Te1 Zn1, H_i-Al_Zn complex, lowest-energy configuration for each charge state
functional: HSE06
remark: not checked against measurements
defect relaxation volume for q = 0: 3.7 Å^3
strain derivative of the formation energy in charge state 0 under tensile biaxial strain in the (001) plane: -10 meV/%
lowest slope of formation energy vs. tensile strain among defect orientations, uniaxial stress along [110], charge 0: -10 meV/%
strain derivative of the defect formation energy for uniaxial stress along [110] (tensile strain positive), charge state 0, maximum over defect orientations: -1 meV/%

monolayer MoS2, with one top S in 16 missing, reaction TiCl4 → TiCl3* + Cl* (dissociative adsorption), A = 1.40 nm² per surface cell
functional: r²SCAN+rVV10
remark: not checked against measurements; its electronic state is in doubt
reaction energy from separated reactants to product: 0.21 eV

non-crystalline In-Zn oxide of metal composition In:Zn = 1:2, O atom (neighbours Zn at 1.97 Å (which has 4 O), Zn at 1.98 Å (4 O), In at 2.10 Å (6 O), In at 2.27 Å (6 O)), quenched structure 5, no defects, broadening of 1 eV, energy axis shifted so the ZnO peak matches experiment
functional: LAK with a full core hole on r²SCAN geometries
remark: not checked against measurements; a learned potential made the glass
σ_peak (O K-edge absorption, 1st of 4 peaks): 0.97 Mb
O K-edge XAS intensity at the top of peak 2 of 4 (as a cross section): 0.86 Mb
O K-edge absorption cross section at the 3rd of 4 peaks: 0.87 Mb
σ_abs at the 4th of 4 O K-edge maxima: 0.39 Mb

gas-phase ligand exchange PtH2(MeCp)(CH3) + AlH3 → PtH3(MeCp) + AlH2(CH3)
functional: CCSD(T)//ωB97X-D3(BJ)
remark: not checked against measurements
Δ_rH(298 K): -63.6 kJ mol⁻¹